{"compound": "Pd2TiSc", "space_group": "P4/mmm, no. 123", "method": "HSE06 hybrid DFT", "computed bandgap [eV]": 0.00}
{"compound": "Ga4P3As", "space_group": "Pmm2, no. 25", "method": "GGA-PBEsol", "remark": "without LO-TO splitting", "maximum zone-center phonon frequency (no LO-TO splitting) [1/cm]": 373}